Calculated properties

Compound	Symmetry	System	Theory	Result
AlCu₃Ca₄	Pmm2	-	rev-vdW-DF2	N(E) within ~0.4 eV of EF 0.658 states/eV per atom
Al₃Cu₂NiIr₂	Cmm2	neutral H interstitial defect, 32-atom cell	DFT-r2SCAN	N(E) within ~0.4 eV of EF 0.463 states/eV per atom
NbWS4	Cm	sheet, 2 layers	rev-vdW-DF2	cleavage energy 0.43 J m-2
GaNi₂Hf₂	P4/mbm	-	DFT-PBEsol	K0 159 GPa